r2SCAN run on Ni-doped Σ3 (112)[11̄0] symmetric tilt grain boundary of fcc Cu, Cu substitutional site, 2.0 Å off the boundary plane, 1 solute/0.63 nm² (remark: this method missed its lab check) finished: segregation energy relative to a substitutional site in bulk Cu (negative = favorable segregation) = 0.00 eV